Calculated properties

compound; symmetry; method; result
Ba2CuGeSi2; Fmmm; MS-B86bl; density of states within about 0.4 eV of the Fermi level 0.319 states/eV per atom
Sr3Zn2Sn2; Immm; DFT (r2SCAN); energy of formation -0.60 eV/atom